First-principles data

Al2CaZn3 (P6/mmm), neutral missing Zn atom (VZn), under zinc-rich conditions; r2SCAN meta-GGA; formation energy E_f: 0.26 eV
IrOsSSbSeTe (Pc), neutral missing Te atom (VTe), under tellurium-rich conditions; r²SCAN+rVV10; formation energy E_f: 4.56 eV
AlMn10N20Si9 (P1), neutral missing N atom (VN), under nitrogen-rich conditions; r2SCAN meta-GGA; formation energy E_f: 2.27 eV
Ag7Nb8O24 (R3), neutral O vacancy, O-rich; r2SCAN meta-GGA; formation energy E_f: 0.28 eV
Bi2O3 (Pa-3), neutral missing Bi atom (VBi), under bismuth-rich conditions; r2SCAN meta-GGA; formation energy E_f: 4.91 eV
Pd2PtSe3 (P42/mbc), neutral Se vacancy, Se-rich; r2SCAN meta-GGA; formation energy E_f: 3.13 eV
Sm3Al3V2O12 (Ia-3d), neutral Al vacancy, Al-rich; r2SCAN meta-GGA; formation energy E_f: 4.74 eV
Cd5Hg5S8Te2 (C2), neutral missing Cd atom (VCd), under cadmium-rich conditions; r²SCAN+rVV10; formation energy E_f: 2.99 eV
Li2CaMg2GeTe2 (R-3m), neutral Te vacancy, Te-rich; r²SCAN+rVV10; formation energy E_f: 4.33 eV
Pd3Se4 (Fd-3m), neutral Se vacancy, Se-rich; r2SCAN meta-GGA; formation energy E_f: 1.45 eV
HfLi2O6W (R3), neutral missing O atom (VO), under oxygen-rich conditions; r²SCAN+U; formation energy E_f: 5.84 eV
AsCu12S16Sb3 (Amm2), neutral missing Cu atom (VCu), under copper-rich conditions; r2SCAN meta-GGA; formation energy E_f: 0.58 eV
Cd6Hg3Li2Se8SnTe4 (P-4), neutral missing Cd atom (VCd), under cadmium-rich conditions; r²SCAN+rVV10; formation energy E_f: 3.51 eV
Cu6GeMoS8 (F-43m), neutral S vacancy, S-rich; r2SCAN meta-GGA; formation energy E_f: 2.22 eV
CoCs2O12Te3 (R-3m), neutral missing O atom (VO), under oxygen-rich conditions; r²SCAN+U; formation energy E_f: 1.20 eV
Al2AsCu3P12Si5Zn (I-4), neutral missing Cu atom (VCu), under copper-rich conditions; r2SCAN meta-GGA; formation energy E_f: 1.74 eV
PaPt8 (I4/mmm), neutral missing Pt atom (VPt), under platinum-rich conditions; r2SCAN meta-GGA; formation energy E_f: 0.70 eV
Sr2CaPtAsTe2 (P63/mmc), neutral Ca vacancy, Ca-rich; r2SCAN meta-GGA; formation energy E_f: 5.90 eV
FeMn15N20V4 (P4/m), neutral missing N atom (Va_N), under nitrogen-rich conditions; r2SCAN meta-GGA; formation energy E_f: 0.72 eV
GaTaO4 (I41md), neutral O vacancy, O-rich; r2SCAN meta-GGA; formation energy E_f: 5.42 eV
Ca14H2O39Ti13 (Pm), neutral missing Ti atom (VTi), under titanium-rich conditions; r²SCAN+U; formation energy E_f: 2.19 eV
As2Mg2O7 (P21/c), neutral missing O atom (VO), under oxygen-rich conditions; DFT-LDA; formation energy E_f: 2.17 eV
O53Ta2Ti24 (C2), neutral missing O atom (VO), under oxygen-rich conditions; r²SCAN+U; formation energy E_f: 0.61 eV
AlAsO6Sr2 (Fm-3m), neutral missing O atom (VO), under oxygen-rich conditions; r2SCAN meta-GGA; formation energy E_f: 3.93 eV